[r2SCAN+rVV10] 2×1 reconstruction of the clean Si(001) surface, reaction Si2H6(g) → Si2H5* + H* (dissociative adsorption) at the two atoms of one dimer (bare Ge and bare Ge), 2.36 nm² surface cell: product-state bond length of the newly formed Si–Ge bond = 2.38 Å, product-state bond length of the newly formed H–Ge bond = 1.54 Å